the gas-phase reaction cyclo[CH2CH2CH2CH2CHCH] → cyclo[CH2CH2CHCH2CHCH] + H was studied in a collision-limit estimate on CCSD(T)//PBE0-D3(BJ) with Lindemann falloff (remark: not checked against measurements), where its log10 of an upper bound on the rate constant in s⁻¹ at 300 °C, in 100 Pa of N₂ equals -20.0.
Within a collision-limit estimate on ωB97M(2)//PBE0-D3(BJ) with Lindemann falloff, the gas-phase reaction CH3CH2OH → CH2OH + CH3 (remark: not checked against measurements) is found to have a log10 of an upper bound on the rate constant in s⁻¹ at 300 °C, in 100 Pa of N₂ of -15.2.
Within a collision-limit estimate on ωB97M(2)//PBE0-D3(BJ) with Lindemann falloff, the gas-phase reaction IrO3 → IrO2 + O (remark: not checked against measurements) is found to have a log10 of an upper bound on the rate constant in s⁻¹ at 300 °C, in 100 Pa of N₂ of -23.9.
Within a collision-limit estimate on CCSD(T)//PBE0-D3(BJ) with Lindemann falloff, the gas-phase reaction Hdmpd → dmpd + H (Hdmpd: 2,4-dimethyl-1,3-pentadiene, dmpd: 2,4-dimethylpentadienyl) (remark: not checked against measurements) is found to have a log10 of an upper bound on the rate constant in s⁻¹ at 300 °C, in 100 Pa of N₂ of -16.0.
Within a collision-limit estimate on ωB97M(2)//PBE0-D3(BJ) with Lindemann falloff, the gas-phase reaction MoHCp(CO)3 → MoHCp(CO)2 + CO (remark: not checked against measurements; a ground state's spin is unsure) is found to have a log10 of an upper bound on the rate constant in s⁻¹ at 300 °C, in 100 Pa of N₂ of -1.8.
Within a collision-limit estimate on ωB97M(2)//PBE0-D3(BJ) with Lindemann falloff, the gas-phase reaction BH2N(CH3)2 → BH2N(CH2)(CH3) + H (remark: not checked against measurements) is found to have a log10 of an upper bound on the rate constant in s⁻¹ at 300 °C, in 100 Pa of N₂ of -18.6.
the gas-phase reaction cymene → cyclo[C(C(CH3)2)CHCHC(CH3)CHCH] + H (cymene: p-cymene) was studied in a collision-limit estimate on CCSD(T)//PBE0-D3(BJ) with Lindemann falloff (remark: not checked against measurements), where its log10 of an upper bound on the rate constant in s⁻¹ at 300 °C, in 100 Pa of N₂ equals -16.3.
Within transition-state theory on ωB97M-V//PBE0-D3(BJ) with Lindemann falloff, the gas-phase reaction Zn(C2H5)(acac) → Zn(C2H5)(CH3) + CH3C(O)CHCO (acac: acetylacetonate) (remark: this method missed its lab check on main-group rates; a bond opens before this saddle, over an unknown barrier) is found to have a log10 of an upper bound on the rate constant in s⁻¹ at 300 °C, in 100 Pa of N₂ of -8.7.
the gas-phase reaction MoOCl → MoCl + O was studied in a collision-limit estimate on r²SCAN-D4//PBE0-D3(BJ) with Lindemann falloff (remark: not checked against measurements), where its log10 of an upper bound on the rate constant in s⁻¹ at 300 °C, in 100 Pa of N₂ equals -45.3.
Within a collision-limit estimate on r²SCAN-D4//PBE0-D3(BJ) with Lindemann falloff, the gas-phase reaction Al(C2H5)I2 → AlI2 + C2H5 (remark: not checked against measurements) is found to have a log10 of an upper bound on the rate constant in s⁻¹ at 300 °C, in 100 Pa of N₂ of -6.4.
the gas-phase reaction CH3CHCHCCH → CH2CHCHCCH + H was studied in a collision-limit estimate on ωB97M(2)//PBE0-D3(BJ) with Lindemann falloff (remark: not checked against measurements), where its log10 of an upper bound on the rate constant in s⁻¹ at 300 °C, in 100 Pa of N₂ equals -15.5.
the gas-phase reaction Al(EtCp)I2 → Al(cyclo[C(CH2)CHCHCHCH])I2 + CH3 was studied in a collision-limit estimate on ωB97M-V//PBE0-D3(BJ) with Lindemann falloff (remark: not checked against measurements), where its log10 of an upper bound on the rate constant in s⁻¹ at 300 °C, in 100 Pa of N₂ equals -11.8.
Within a collision-limit estimate on ωB97M(2)//PBE0-D3(BJ) with Lindemann falloff, the gas-phase reaction Hf(CH3)2Cp2 → Hf(CH3)2Cp + Cp (remark: not checked against measurements) is found to have a log10 of an upper bound on the rate constant in s⁻¹ at 300 °C, in 100 Pa of N₂ of -19.9.
the gas-phase reaction SiH3CH2CHCH2 → SiH3CHCHCH2 + H was studied in a collision-limit estimate on PBE0-D3(BJ) with Lindemann falloff (remark: not checked against measurements), where its log10 of an upper bound on the rate constant in s⁻¹ at 300 °C, in 100 Pa of N₂ equals -14.4.
the gas-phase reaction Al(CH3CH(CH2)CH3)2F → Al(CH3CH(CH2)CH3)2 + F was studied in a collision-limit estimate on CCSD(T)//PBE0-D3(BJ) with Lindemann falloff (remark: not checked against measurements), where its log10 of an upper bound on the rate constant in s⁻¹ at 300 °C, in 100 Pa of N₂ equals -43.6.
the gas-phase reaction Mo((CH3)3CN)2Cl2 → Mo((CH3)3CN)Cl2 + (CH3)3CN was studied in a collision-limit estimate on ωB97M(2)//PBE0-D3(BJ) with Lindemann falloff (remark: not checked against measurements; a species has a lower, rearranged form), where its log10 of an upper bound on the rate constant in s⁻¹ at 300 °C, in 100 Pa of N₂ equals -20.5.